Calculated properties

Formula	Space group	Functional	Atomic volume [A^3/atom]
Ga4PBi2Sb	I-42m	PBEsol	27.5
platinum nickel silicide (PtNiSi)	F-43m, No. 216	PBEsol	13.7
WSeTe	P-3m1	PBE+D3(BJ)	21.9
Ru-Rh-Al compound Ru2RhAl3	P-3m1, No. 164	rVV10	13.8